Formula & Symmetry & System & Method & Remark & Result \\
\hline
GeSi$_2$ & P3m1, no. 156 & (11$\bar{2}$0) slab, 5.8 Å layer with hydrogen surface passivation & DFT-PBEsol & - & ionization potential 4.73 eV \\
TiNbO$_4$ & Cmmm, no. 65 & (010) slab, t$_{film}$ = 10.1 Å & DFT-PBEsol & - & vacuum work function 4.24 eV \\
PbFI & - & Au atom occupying a Pb lattice site (AuPb) in a sheet, +1.5% in-plane biaxial strain, 1 in 8 substituted & DFT-PBE & doubtful & net spin magnetization integrated over the cell 0.110 μB; highest spin moment of any atom 0.030 μB \\
In2GaAlO6 & R3 & neutral O vacancy (next to 1 Al and 1 Ga), 40-atom cell & DFT-PBEsol & - & calculated maximum bandgap in the neighbourhood of the Fermi energy 1.377 eV; calculated HOMO-LUMO energy gap ΔE$_{HL}$ 1.377 eV \\
tungsten & Im$\bar{3}$m, no. 229 & Nb on a lattice site (NbW), site fraction 1/32 & DFT-PBEsol & - & substitution energy E$_{sub}$ -0.34 eV \\
SnGe$_2$S$_6$ & C2, no. 5 & - & DFT-PBEsol & doubtful & harmonic mean of the directional hole effective masses 1.369 m0 \\
chalcopyrite silver aluminium telluride & - & Ge atom occupying an Al lattice site (GeAl), site fraction 1/10 & PET-OMat-S (machine-learned potential) & - & substitution energy E$_{sub}$ 1.46 eV \\
ordered Ga$_{0.5}$Al$_{0.5}$ & R$\bar{3}$m, no. 166 & (10$\bar{1}$0) slab, t$_{film}$ = 10.1 Å & optB86b-vdW & - & vacuum work function 4.23 eV \\